Simulation summary

Formula & Symmetry & Functional & Result & experiment \\
\hline
Fe$_3$K$_2$LiSe$_4$ & Cm & r2SCAN & D$_{calc}$ 4.25 g/cm^3; atomization energy per atom 3.61 eV/atom & - \\
Be$_2$Ge$_2$O$_7$Pb & Pmn2$_1$ & r2SCAN & D$_{calc}$ 5.72 g/cm^3; atomization energy per atom 5.30 eV/atom & - \\
KPb$_2$Rh$_3$ & P6/mmm & r2SCAN & D$_{calc}$ 9.48 g/cm^3; atomization energy per atom 3.75 eV/atom; electronic density of states at the Fermi level N(E$_F$) 0.61 per eV per atom & - \\
LiOsRh$_2$ & Imm2 & PBE & D$_{calc}$ 12.25 g/cm^3; energy relative to competing phases 142 meV atom⁻¹; atomization energy per atom 5.34 eV/atom; electronic density of states at the Fermi level N(E$_F$) 0.74 per eV per atom & - \\
Cr$_3$O$_{10}$V$_2$ & Cm & r²SCAN+U & D$_{calc}$ 4.73 g/cm^3; energy relative to competing phases 39 meV atom⁻¹ & - \\
Hg$_3$S$_{10}$Sr$_7$ & Pm & r2SCAN & D$_{calc}$ 4.72 g/cm^3; energy relative to competing phases 59 meV atom⁻¹; atomization energy per atom 3.91 eV/atom & - \\
Tl2CuFeCl6 & Fm-3m, No. 225 & r²SCAN+U+rVV10 & D$_{calc}$ 5.36 g/cm^3; energy relative to competing phases 29 meV atom⁻¹ & - \\
BrF$_3$ (bromine(III) fluoride) & Cmc2$_1$ & r²SCAN+rVV10 & D$_{calc}$ 3.81 g/cm^3; energy relative to competing phases -27 meV atom⁻¹; atomization energy per atom 1.99 eV/atom & - \\
O$_8$PaTh$_3$ & P4/mmm & r2SCAN & D$_{calc}$ 10.12 g/cm^3; energy relative to competing phases 10 meV atom⁻¹; atomization energy per atom 8.00 eV/atom; electronic density of states at the Fermi level N(E$_F$) 0.12 per eV per atom & - \\
Sr2FeMoO6 & I4/m & r2SCAN & D$_{calc}$ 5.73 g/cm^3; energy relative to competing phases -7 meV atom⁻¹; atomization energy per atom 5.69 eV/atom; electronic density of states at the Fermi level N(E$_F$) 0.17 per eV per atom & density = 5714 kg/m³ (tetragonal double perovskite) \\
RbTl5O3 & P31m & r²SCAN+rVV10 & D$_{calc}$ 9.07 g/cm^3; energy relative to competing phases -7 meV atom⁻¹; atomization energy per atom 3.18 eV/atom & - \\
In$_3$Ir & I4/mmm & r2SCAN & D$_{calc}$ 9.56 g/cm^3; energy relative to competing phases 43 meV atom⁻¹; atomization energy per atom 3.81 eV/atom; electronic density of states at the Fermi level N(E$_F$) 0.40 per eV per atom & - \\